| compound | case | method | remark | standard Gibbs energy change (ΔG°, 25 °C) [kJ mol⁻¹] |
|---|---|---|---|---|
| aqueous conversion of [Sc(C6H5O2)(H2O)6]²⁺ (pentagonal bipyramidal, singlet, ligand bound by 1 phenolic O, protonated at phenolic O) to [Sc(C6H5O2)(H2O)5]²⁺ (octahedral, singlet, ligand bound by 1 phenolic O, protonated at phenolic O) | balanced by liquid water; ligand, in any protonation state: catecholate | PBE0-D3(BJ)/SMD//B3LYP-D4 with no outer waters | not checked against measurements | -12.8 |
| the aqueous conversion of [Ce(NO3)(H2O)8]³⁺ (tricapped trigonal prismatic, singlet, ligand bound by 1 O) to [Ce(NO3)(H2O)7]³⁺ (capped square antiprismatic, singlet, ligand bound by 2 O) | balanced by liquid water; ligand, in any protonation state: nitrate | r2SCAN-D4/SMD//B3LYP-D4 with no outer waters | not checked against measurements | -16.3 |
| aqueous conversion of [Co(C5H7O2)2(H2O)2] (octahedral, quartet, ligand bound by 4 carbonyl O) to [Co(C5H7O2)2(H2O)] (trigonal bipyramidal, quartet, ligand bound by 4 carbonyl O) | balanced by liquid water; ligand, in any protonation state: acetylacetonate | r2SCAN-D4/SMD//B3LYP-D4 with no outer waters | not checked against measurements | 13.5 |
| aqueous conversion of [Hg(C2H7NO)(OH)]⁺ (T-shaped, singlet, ligand bound by 1 alcohol OH and 1 amine N, protonated at coordinated alcohol O) to [Hg(C2H7NO)(OH)(H2O)]⁺ (T-shaped, singlet, ligand bound by 1 amine N, protonated at alcohol O) | balanced by liquid water; ligand, in any protonation state: ethanolamine | ωB97M-V/SMD//B3LYP-D4 with 12 explicit outer waters and a learned potential's vibrations | not checked against measurements; unsure by about 10 kJ/mol | 4.0 |
| aqueous conversion of [Ni(H2O2)(O2)(H2O)4]⁺ (octahedral, quartet, ligand bound by 1 O and 1 OH, protonated at O and coordinated O) to [Ni(H2O2)(O2)(H2O)3]⁺ (square pyramidal, doublet, ligand bound by 1 O and 1 OH, protonated at O and coordinated O) | balanced by liquid water; ligand, in any protonation state: peroxide | LC-ωPBE-D3(BJ)/SMD//B3LYP-D4 with no outer waters | not checked against measurements; a ligand is largely a radical, so the oxidation state is only formal | 47.3 |
| the aqueous conversion of [Pb(C2H3O2)(OH)(H2O)] (roughly seesaw, singlet, ligand bound by 2 carboxyl O) to [Pb(C2H3O2)(OH)(H2O)2] (square pyramidal, singlet, ligand bound by 2 carboxyl O) | balanced by liquid water; ligand, in any protonation state: acetate | LC-ωPBE-D3(BJ)/SMD//B3LYP-D4 with no outer waters | not checked against measurements | 11.7 |
| aqueous conversion of [La(C2H4NO2)2(H2O)5]⁺ (capped square antiprismatic, singlet, ligand bound by 2 amine N and 2 carboxyl O) to [La(C2H4NO2)2(H2O)6]⁺ (capped square antiprismatic, singlet, ligand bound by 1 amine N and 2 carboxyl O) | balanced by liquid water; ligand, in any protonation state: glycinate | ωB97M-V/SMD//B3LYP-D4 with no outer waters | not checked against measurements | 15.8 |
| the aqueous conversion of [Ca(C6H5O2)(H2O)5]⁺ (pentagonal bipyramidal, singlet, ligand bound by 1 phenolic O and 1 phenolic OH, protonated at coordinated phenolic O) to [Ca(C6H5O2)(H2O)4]⁺ (octahedral, singlet, ligand bound by 1 phenolic O and 1 phenolic OH, protonated at coordinated phenolic O) | balanced by liquid water; ligand, in any protonation state: catecholate | r2SCAN-D4/SMD//B3LYP-D4 with no outer waters | not checked against measurements | 9.7 |
| aqueous conversion of [Ce(C10H12N2O8)(H2O)2] (distorted dodecahedral, singlet, ligand bound by 2 amine N and 4 carboxyl O) to [Ce(C10H12N2O8)(H2O)] (pentagonal bipyramidal, singlet, ligand bound by 2 amine N and 4 carboxyl O) | balanced by liquid water; ligand, in any protonation state: ethylenediaminetetraacetate | LC-ωPBE-D3(BJ)/SMD//B3LYP-D4 with no outer waters | not checked against measurements | 8.5 |
| aqueous conversion of [Pb(C2O4)(OH)(H2O)]⁻ (distorted seesaw, singlet, ligand bound by 2 carboxyl O) to [Pb(C2O4)(OH)]⁻ (trigonal pyramidal, singlet, ligand bound by 2 carboxyl O) | balanced by liquid water; ligand, in any protonation state: oxalate | PBE0-D3(BJ)/SMD//B3LYP-D4 with no outer waters | not checked against measurements | -9.6 |
| aqueous conversion of [Au(C10H13N2O8)(OH)]⁻ (distorted square pyramidal, singlet, ligand bound by 2 amine N and 2 carboxyl O, protonated at carboxyl O) to [Au(C10H13N2O8)(OH)]⁻ (square planar, singlet, ligand bound by 2 amine N and 1 carboxyl O, protonated at carboxyl O) | ligand, in any protonation state: ethylenediaminetetraacetate | PBE0-D3(BJ)/SMD//B3LYP-D4 with no outer waters | not checked against measurements | 5.3 |
| the aqueous conversion of [Co(C5H7O2)(OH)(H2O)3]⁺ (octahedral, singlet, ligand bound by 2 carbonyl O) to [Co(C5H7O2)(OH)(H2O)3]⁺ (octahedral, quintet, ligand bound by 2 carbonyl O) | ligand, in any protonation state: acetylacetonate | ωB97M-V/SMD//B3LYP-D4 with no outer waters | not checked against measurements | 29.4 |
| aqueous conversion of [Y(H3SiO4)(OH)(H2O)6]⁺ (square antiprismatic, singlet, ligand bound by 1 O, protonated at O ×3) to [Y(H3SiO4)(OH)(H2O)5]⁺ (capped trigonal prismatic, singlet, ligand bound by 1 O, protonated at O ×3) | balanced by liquid water; ligand, in any protonation state: silicate | ωB97M-V/SMD//B3LYP-D4 with no outer waters | not checked against measurements | 1.1 |
| aqueous conversion of [TeO(C2O4)(OH)4]²⁻ (octahedral, singlet, ligand bound by 1 carboxyl O) to [TeO2(C2O4)(OH)2]²⁻ (octahedral, singlet, ligand bound by 2 carboxyl O) | balanced by liquid water; ligand, in any protonation state: oxalate | PBE0-D3(BJ)/SMD//B3LYP-D4 with no outer waters | not checked against measurements | 2.6 |
| the aqueous conversion of [Hg(NO3)(OH)(H2O)2] (distorted seesaw, singlet, ligand bound by 1 O) to [Hg(NO3)(OH)] (linear, singlet, ligand bound by 1 O) | balanced by liquid water; ligand, in any protonation state: nitrate | PBE0-D3(BJ)/SMD//B3LYP-D4 with no outer waters | not checked against measurements | -15.4 |
| aqueous conversion of [Zn(C5H7NO4)(H2O)3] (trigonal bipyramidal, singlet, ligand bound by 1 amine N and 1 carboxyl O) to [Zn(C5H7NO4)(H2O)2] (trigonal bipyramidal, singlet, ligand bound by 1 amine N and 2 carboxyl O) | balanced by liquid water; ligand, in any protonation state: L-glutamate | r2SCAN-D4/SMD//B3LYP-D4 with no outer waters | not checked against measurements | -8.9 |
| aqueous conversion of [Co(NH2OH)3(H2O)3]²⁺ (octahedral, quartet, ligand bound by 1 O on N and 2 amine N, protonated at O on N ×2 and amine N) to [Co(NH2OH)3(H2O)3]²⁺ (octahedral, doublet, ligand bound by 3 amine N, protonated at O on N ×3) | ligand, in any protonation state: hydroxylamine | ωB97M-V/SMD//B3LYP-D4 with no outer waters | not checked against measurements | 37.5 |
| the aqueous conversion of [Sr(C2H7O7P2)(H2O)7]⁺ (capped square antiprismatic, singlet, ligand bound by 2 phosphoryl O, protonated at alcohol O and phosphoryl O ×3) to [Sr(C2H7O7P2)(H2O)4]⁺ (pentagonal bipyramidal, singlet, ligand bound by 1 alcohol OH and 2 phosphoryl O, protonated at coordinated alcohol O and phosphoryl O ×3) | balanced by liquid water; ligand, in any protonation state: 1-hydroxyethane-1,1-diphosphonate | PBE0-D3(BJ)/SMD//B3LYP-D4 with no outer waters | not checked against measurements | -21.8 |
| aqueous conversion of [Co(C4H5NO4)(H2O)3] (octahedral, quartet, ligand bound by 1 amine N and 2 carboxyl O) to [Co(C4H5NO4)(H2O)2] (square pyramidal, quartet, ligand bound by 1 amine N and 2 carboxyl O) | balanced by liquid water; ligand, in any protonation state: L-aspartate | PBE0-D3(BJ)/SMD//B3LYP-D4 with no outer waters | not checked against measurements | 14.6 |
| the aqueous conversion of [Bi(C2H7O7P2)(H2O)7]²⁺ (dodecahedral, singlet, ligand bound by 1 phosphoryl O, protonated at alcohol O and phosphoryl O ×3) to [Bi(C2H7O7P2)(H2O)6]²⁺ (square antiprismatic, singlet, ligand bound by 2 phosphoryl O, protonated at alcohol O and phosphoryl O ×3) | balanced by liquid water; ligand, in any protonation state: 1-hydroxyethane-1,1-diphosphonate | LC-ωPBE-D3(BJ)/SMD//B3LYP-D4 with no outer waters | not checked against measurements | -12.8 |
| aqueous conversion of [TiF(OH)3(H2O)2]⁻ (distorted octahedral, doublet) to [TiF(OH)3(H2O)]⁻ (trigonal bipyramidal, doublet) | equation balanced using liquid H2O | ωB97M-V/SMD//B3LYP-D4 with no outer waters | not checked against measurements | 0.7 |
| aqueous conversion of [Sn(C2H4NO2)2(OH)2] (distorted octahedral, singlet, ligand bound by 2 amine N and 2 carboxyl O) to [Sn(C2H4NO2)(C2H5NO2)(OH)3] (octahedral, singlet, ligand bound by 1 amine N and 2 carboxyl O, protonated at amine N) | balanced by liquid water; ligand, in any protonation state: glycinate | ωB97M-V/SMD//B3LYP-D4 with no outer waters | not checked against measurements | 26.7 |
| aqueous conversion of [ReO2(C6H6O7)(OH)(H2O)] (distorted octahedral, singlet, ligand bound by 1 alcohol O and 1 carboxyl O, protonated at carboxyl O ×2) to [ReO2(C6H6O7)(OH)] (octahedral, singlet, ligand bound by 1 alcohol O and 2 carboxyl O, protonated at carboxyl O ×2) | balanced by liquid water; ligand, in any protonation state: citrate | ωB97M-V/SMD//B3LYP-D4 with no outer waters | not checked against measurements | -13.3 |
| aqueous conversion of [Ge(C3H2O4)(H2O)] (trigonal pyramidal, singlet, ligand bound by 2 carboxyl O) to [Ge(C3H2O4)(H2O)2] (seesaw, singlet, ligand bound by 2 carboxyl O) | balanced by liquid water; ligand, in any protonation state: malonate | ωB97M-V/SMD//B3LYP-D4 with no outer waters | not checked against measurements | 8.6 |
| aqueous conversion of [Hf(C2H3O2)(OH)2(H2O)4]⁺ (distorted dodecahedral, singlet, ligand bound by 2 carboxyl O) to [Hf(C2H3O2)(OH)2(H2O)3]⁺ (octahedral, singlet, ligand bound by 1 carboxyl O) | balanced by liquid water; ligand, in any protonation state: acetate | LC-ωPBE-D3(BJ)/SMD//B3LYP-D4 with no outer waters | not checked against measurements | -14.9 |
| aqueous conversion of [Co(NO3)(OH)(H2O)4]⁺ (octahedral, singlet, ligand bound by 1 O) to [Co(NO3)(OH)(H2O)3]⁺ (octahedral, quintet, ligand bound by 2 O) | balanced by liquid water; ligand, in any protonation state: nitrate | LC-ωPBE-D3(BJ)/SMD//B3LYP-D4 with no outer waters | not checked against measurements; a closed shell was kept, though an open one is lower | -9.0 |
| aqueous conversion of [Sc(C2O4)2(H2O)3]⁻ (pentagonal bipyramidal, singlet, ligand bound by 4 carboxyl O) to [Sc(C2O4)2(H2O)4]⁻ (square antiprismatic, singlet, ligand bound by 4 carboxyl O) | balanced by liquid water; ligand, in any protonation state: oxalate | ωB97M-V/SMD//B3LYP-D4 with 12 explicit outer waters and a learned potential's vibrations | not checked against measurements; unsure by about 10 kJ/mol | 4.0 |
| the aqueous conversion of [Ba(C2H7O7P2)(H2O)6]⁺ (dodecahedral, singlet, ligand bound by 2 phosphoryl O, protonated at alcohol O and phosphoryl O ×3) to [Ba(C2H7O7P2)(H2O)7]⁺ (capped square antiprismatic, singlet, ligand bound by 1 alcohol OH and 1 phosphoryl O, protonated at coordinated alcohol O and phosphoryl O ×3) | balanced by liquid water; ligand, in any protonation state: 1-hydroxyethane-1,1-diphosphonate | r2SCAN-D4/SMD//B3LYP-D4 with no outer waters | not checked against measurements | 20.5 |
| aqueous conversion of [Ru(NO3)(OH)3(H2O)2] (octahedral, triplet, ligand bound by 1 O) to [Ru(NO3)(OH)3(H2O)2] (octahedral, singlet, ligand bound by 1 O) | ligand, in any protonation state: nitrate | r2SCAN-D4/SMD//B3LYP-D4 with no outer waters | not checked against measurements | 18.0 |
| the aqueous conversion of [In(C2H3N3)2(OH)(H2O)3]²⁺ (octahedral, singlet, ligand bound by 2 ring N, protonated at ring N ×2) to [In(C2H2N3)(C2H3N3)(H2O)4]²⁺ (octahedral, singlet, ligand bound by 2 ring N, protonated at ring N) | balanced by liquid water; ligand, in any protonation state: 1,2,4-triazole | PBE0-D3(BJ)/SMD//B3LYP-D4 with no outer waters | not checked against measurements | 5.2 |
| aqueous conversion of [Hg(C2H4NO2)(OH)(H2O)] (distorted seesaw, singlet, ligand bound by 1 amine N and 1 carboxyl O) to [Hg(C2H4NO2)(OH)] (T-shaped, singlet, ligand bound by 1 amine N and 1 carboxyl O) | balanced by liquid water; ligand, in any protonation state: glycinate | ωB97M-V/SMD//B3LYP-D4 with no outer waters | not checked against measurements | -3.1 |
| aqueous conversion of [Cu(C8H4O4)(H2O)2]⁻ (T-shaped, singlet, ligand bound by 1 carboxyl O) to [Cu(C8H4O4)(H2O)]⁻ (linear, singlet, ligand bound by 1 carboxyl O) | balanced by liquid water; ligand, in any protonation state: phthalate | r2SCAN-D4/SMD//B3LYP-D4 with no outer waters | not checked against measurements | -1.6 |